First-principles data

TiRh2Au6 (space group Immm); PBEsol (remark: doubtful: the cell and its end members may not have kept one structure); energy of mixing from TiRh8 and TiAu8 in the I4/mmm structure 9.630 meV/atom